{"formula": "Pb7MnSn8Te16", "sg": "#8", "xc": "DFT-r2SCAN", "formation energy [eV per atom]": -0.4}
{"formula": "KMg2Au3", "sg": "#63", "xc": "DFT-r2SCAN", "formation energy [eV per atom]": -0.5}
{"formula": "CuMg2InTe4", "sg": "#121", "xc": "r²SCAN+rVV10", "formation energy [eV per atom]": -0.7}
{"formula": "In4SiO8", "sg": "#12", "xc": "DFT-r2SCAN", "formation energy [eV per atom]": -1.9}
{"formula": "PbTe3", "sg": "#11", "xc": "optB86b-vdW", "formation energy [eV per atom]": -0.1}
{"formula": "aluminum diboride (AlB2)", "sg": "#191", "measured": "formation enthalpy = -16 kcal/mol (298 K)", "xc": "r²SCAN+rVV10", "formation energy [eV per atom]": -0.1}
{"formula": "Y2SiTe", "sg": "#141", "xc": "DFT-r2SCAN", "formation energy [eV per atom]": -1.2}
{"formula": "barium metatantalate (BaTa2O6)", "sg": "#51", "xc": "DFT-HSE06", "formation energy [eV per atom]": -3.1}
{"formula": "stishovite (SiO2)", "sg": "P42/mnm", "measured": "formation enthalpy = -874.4 kJ/mol, or -3.0207 eV/atom (stishovite, 298 K)", "xc": "DFT-r2SCAN", "formation energy [eV per atom]": -2.9}
{"formula": "CdZn26O27", "sg": "F-43m", "xc": "DFT-HSE06", "formation energy [eV per atom]": -1.5}
{"formula": "NiGaSn", "sg": "#216", "xc": "DFT-r2SCAN", "formation energy [eV per atom]": -0.2}
{"formula": "In4GeTe4", "sg": "#82", "xc": "r²SCAN+rVV10", "formation energy [eV per atom]": -0.4}